Computed values

With HSE06 hybrid DFT, we obtain for alpha-SnSe [Pnma] a calculated band-gap energy of 0.36 eV. Experimentally, it has a band gap of 0.9 eV (approximate).

Calculations on LiSiS [P-3m1] with HSE06 hybrid DFT yield a calculated band-gap energy of 1.53 eV.